Task: estimate the r²SCAN result for the (11-26) surface of BaSr<sub>3</sub>Te<sub>2</sub>Se<sub>2</sub> (space group R-3m).
Answer: surface energy γ 0.48 J m⁻²

Task: estimate the r2SCAN+rVV10 result for the (21-34) surface of BaSrTeSe (space group R3m).
Answer: surface energy γ 0.63 J m⁻²

Task: estimate the r²SCAN result for the (0001) surface of Cu<sub>7</sub>NiO<sub>4</sub> (space group R-3m).
Answer: surface energy γ 0.91 J m⁻²

Task: estimate the r²SCAN result for the (010) surface of n = 3 Ruddlesden-Popper Ca<sub>4</sub>Ti<sub>3</sub>O<sub>10</sub>.
Answer: surface energy γ 1.06 J m⁻²

Q: What does r2SCAN+rVV10 give for the (100) surface of monoclinic barium carbonate (space group P2<sub>1</sub>/m)?
A: The surface energy γ is 0.53 J m⁻².

Q: What does r²SCAN give for the (123) surface of Cs<sub>2</sub>Li<sub>2</sub>CuGaS<sub>4</sub> (space group Ibam)?
A: The surface energy γ is 0.34 J m⁻².

Q: What does r²SCAN give for the (100) surface of BeAl<sub>2</sub>SnN<sub>4</sub> (space group Pmn2<sub>1</sub>)?
A: The surface energy γ is 2.14 J m⁻².

Task: estimate the r²SCAN result for the (021) surface of Ca2PaN3 (space group Cmcm) (remark: perhaps lowered by a distortion).
Answer: surface energy γ 0.88 J m⁻²

Task: estimate the r2SCAN+rVV10 result for the (10-13) surface of MoN<sub>2</sub> (molybdenum dinitride) (space group P6<sub>3</sub>/mmc).
Answer: surface energy γ 3.00 J m⁻²

Task: estimate the r²SCAN result for the (100) surface of PbHf<sub>7</sub>O<sub>16</sub> (space group P1) (remark: may be polar).
Answer: surface energy γ 1.45 J m⁻²

Q: What does LDA give for the (11-22) surface of Mo<sub>4</sub>Be<sub>3</sub>B<sub>5</sub> (space group P6<sub>3</sub>/mmc)?
A: The surface energy γ is 2.66 J m⁻².

Task: estimate the r²SCAN result for the (0001) surface of CdTi<sub>9</sub>S<sub>16</sub> (space group P-3m1).
Answer: surface energy γ 0.29 J m⁻²

Q: What does r2SCAN+rVV10 give for the (001) surface of Sc<sub>5</sub>Se<sub>6</sub>S<sub>2</sub> (space group P2<sub>1</sub>)?
A: The surface energy γ is 0.48 J m⁻².

Q: What does r²SCAN give for the (10-1) surface of MgHf<sub>5</sub>N<sub>6</sub> (space group C2/m)?
A: The surface energy γ is 1.64 J m⁻².

Task: estimate the r²SCAN result for the (310) surface of CuIn2Sn2 (space group P4bm).
Answer: surface energy γ 0.47 J m⁻²

Q: What does r2SCAN+rVV10 give for the (130) surface of HgBe<sub>2</sub>Te<sub>3</sub> (space group Imm2)?
A: The surface energy γ is 0.54 J m⁻².